DFT results

Crystal & Space group & Case & Functional & Remark & Result \\
\hline
BaSrF2 & R-3m & (11-20) surface, 4.4 Å film & DFT-PBEsol & - & surface energy 0.4 J/m2 \\
NaCl-type ruthenium monohydride & - & Mn_Ru defect, 1 out of 16 & DFT (LDA) & doubtful: it includes the strain energy of another functional's geometry & substitution energy -0.1 eV \\
BiBa2I & R-3m & - & DFT-HSE06 & - & mean electron effective mass 0.39 m_e \\
ZrIrCo4 & F-43m & neutral Co-on-Ir antisite, 24-atom cell, from the pure elements & vdW-DF & doubtful: it includes the strain energy of another functional's geometry & formation energy 0.7 eV \\
YGaN2 & P3m1 & - & PET-OMAD-S (machine-learned potential) & without LO-TO splitting & highest zone-center phonon frequency 623 cm-1 \\
NbS2H & - & P_S defect in a sheet, 1 out of 18 & DFT-r2SCAN & doubtful & electron affinity 6.3 eV \\
Cu3Ag5(11-20) & R3m & 5.6 Å thick film & EV93 & - & density of states within about 0.2 eV of the Fermi level 0.348 states/eV per atom \\
SnHfS4 & P2_1/m & - & rev-vdW-DF2 & - & volume 23 Å³/atom \\